compound; symmetry; case; functional; remark; CBM effective mass [mₑ]
Li2NiZrO4; C2/m; -; PW91; doubtful; 2.34
Ti2N2O; Cmc2_1; (010) plane strained biaxially by -1.5%; GLLB-SC; -; 0.97